First-principles data

compound  case  method  remark  quadrupole coupling C_Q of ⁶⁷Zn [MHz]  field-gradient asymmetry η
amorphous InGaZnO4  Zn atom (bonded to 4 O at 1.91 to 1.99 Å), defect-free, quenched sample 1  r²SCAN  such values missed their lab check; a learned potential made the glass  22.0  0.38